DFT results

Q: What does PBE0-D3(BJ) on r2SCAN+rVV10 geometries give for one CO2 molecule in amorphous organosilicate dielectric (SiCOH) averaging 0.33 methyl groups per silicon atom (simulated as Si₃₀C₁₀O₅₅H₃₀) (at one cell's bottleneck, in a ring of 11 Si and 11 O atoms, centred 2.1 Å from the nearest atom of the undisturbed glass, closest contact O to H 2.34 Å) (remark: not checked against measurements; the glass is a bond-switching model)?
A: The overall permeation barrier along the optimal minimum-energy path (MEP) through the glass, referenced to the isolated gas species is 0.38 eV and the migration energy Em (deepest site to the peak of the lowest-barrier path across the glass) is 0.79 eV.

Task: estimate the r2SCAN on r2SCAN+rVV10 geometries result for one CH4 molecule in hydrogenated amorphous silicon carbonitride (a-SiCN:H, 39 at.% H, Si₃₆N₂₂C₂₈H₅₄ cell) (at one cell's bottleneck, centred 2.11 Å from the nearest atom of the undisturbed glass, closest contact H to H 1.95 Å) (remark: not checked against measurements; the glass is a bond-switching model).
Answer: overall permeation barrier along the optimal minimum-energy path (MEP) through the glass, referenced to the isolated gas species 0.46 eV and migration energy Em (deepest site to the peak of the lowest-barrier path across the glass) 0.55 eV